ordered AlP0.2Sb0.8 (I-4), +2.4% biaxial strain in the (001) plane, other dimensions held / PBEsol / strain energy Es 12.13 meV atom⁻¹ / average in-plane stress (tensile positive) 2.867 GPa
A15 V3Ir (Pm-3n), +2.25% shear strain between [001] and [110] / PET-OMat-S (machine-learned potential) / strain energy Es 2.070 meV atom⁻¹ / shearing stress 2.186 GPa
ordered Mg0.2Cd0.8O (I-4), -1.5% uniaxial strain along [001] / MACE-MPA-0 (machine-learned potential) / strain energy Es 0.346 meV atom⁻¹ / axial stress under uniaxial loading (tensile positive) -0.450 GPa
CuPt-ordered In0.5Al0.5P (R3m), +2% uniaxial strain along [0001] / PBEsol / strain energy Es 3.458 meV atom⁻¹ / axial stress under uniaxial loading (tensile positive) 2.498 GPa
Bi2WO6 (Aea2), -2.25% uniaxial strain along [010], other dimensions held / r²SCAN+SOC / strain energy Es 2.309 meV atom⁻¹ / axial stress under uniaxial loading (tensile positive) -2.401 GPa
orthorhombic CrB, +3.6% shear strain between [100] and [010] / SevenNet-l3i5 (machine-learned potential) / strain energy Es 4.962 meV atom⁻¹ / shearing stress 5.260 GPa
ZnPbF6 (R-3), +1% uniaxial strain along [1-100] / r²SCAN / strain energy Es 0.127 meV atom⁻¹ / axial stress under uniaxial loading (tensile positive) 0.285 GPa
CsIF6 (R-3), -2% biaxial strain in the (10-10) plane / PBEsol / strain energy Es 1.178 meV atom⁻¹ / average in-plane stress (tensile positive) -0.489 GPa
CuAu-type In0.5Ga0.5As, +3% uniaxial strain along [001], other dimensions held / MS2 / strain energy Es 7.905 meV atom⁻¹ / axial stress under uniaxial loading (tensile positive) 3.090 GPa
ordered In0.25Ga0.25Al0.5N (P-42m), +2% biaxial strain in the (001) plane, other dimensions held / PBEsol / strain energy Es 11.05 meV atom⁻¹ / average in-plane stress (tensile positive) 7.291 GPa
SnSiGe2 (P3m1), +1.5% uniaxial strain along [1-100] / GFN1-xTB (tight binding) / strain energy Es 1.197 meV atom⁻¹ / axial stress under uniaxial loading (tensile positive) 1.080 GPa
ordered Sn0.75Ge0.25S0.5Se1.5 (P3m1), -2.4% uniaxial strain along [1-100] / SevenNet-0+D3(BJ) (machine-learned potential) / strain energy Es 2.954 meV atom⁻¹ / axial stress under uniaxial loading (tensile positive) -1.625 GPa